Calculated properties

cubic SrVO3 in Pm-3m (wavelength: 1064, mass: 1.57) was studied in PBEsol bands without spin, where its free electrons' plasma energy from the bands equals 3.36 eV, its plasma edge from the bands equals 1.36 eV, its ε1 at 1064 nm from the bands equals -2.5 and its ε2 at 1064 nm from the bands equals 0.70.